Calculated properties

[r2SCAN+rVV10] methylated amorphous SiO2 as a model for SiOCH, with 2.8 Si–CH3 nm⁻² and 1.4 OH nm⁻², Si2H6 adsorbed, surface cell area 1.45 nm² (remark: one patch of a glass that a learned potential made; the slab may have a lower form): min. d(H···H) between adsorbate and surface = 2.20 angstrom
[r2SCAN+rVV10] a-Si3N4 surface bearing 4.3 NH2 groups and 4.3 NH groups per nm², H2 adsorbed on a full inhibitor layer of CF3COOH (bound by CF3COOH + NH2* → C2O2F3* + NH3; 3.4 per nm²), surface cell area 1.16 nm² (remark: one patch of a glass that a learned potential made; the slab has a lower form): min. d(H···H) between adsorbate and surface = 2.41 angstrom, net Bader charge of the adsorbed molecule = 0.00 e